Computed values

cubic Hg$_3$Te$_4$Zn [P-43m, No. 215]
functional: GGA-PBEsol
transverse sound velocity v$_t$ of the polycrystalline aggregate: 1.454 km s⁻¹
Debye temperature from elastic constants: 151.8 K

CuAu-ordered AlGaN$_2$, under biaxial strain of +0.8% in the (001) plane
functional: GGA-PBEsol
atomic volume: 11 Å3/atom